First-principles data

We ran RPBE ΔSCF on r²SCAN+rVV10 geometries on a surface Ta atom (bonded to 5 N, and to N of the adsorbate; 0.6 Å below the adsorbate-free surface's top heavy atom; one of 2 alike) beside intact adsorbed SiH2(NHtBu)2 on bare cubic TaN(100), distorted (coverage 0.65 per nm²) (remark: its lab check passed, but had no case like this; the thin slab distorts; the surface is metastable, as it has a lower form; the slab is probably too thin, so it may be 0.4 eV off) and found that its Ta 4f7/2 core-level shift with respect to the substrate line is -0.27 eV.